Within r²SCAN+rVV10, a surface O atom (bonded to Hf, and to Zr of the adsorbate; accepting an H bond from O; level with the adsorbate-free surface's top heavy atom) beside the adsorbed product of the step O-H* + Zr(NMe2)4 → O-Zr(NMe2)3* + HNMe2 on hydroxylated monoclinic HfO2(-111) surface (2.3 terminal OH/nm², 2.3 bridging OH/nm²) (coverage = 0.76/nm2) (remark: the product may have lower forms) is found to have a r(O-Hf) of 2.06 Å, an oxygen–zirconium bond distance to the adsorbate of 1.93 Å and a length of the hydrogen bond accepted from oxygen, measured between H and the acceptor of 1.89 Å.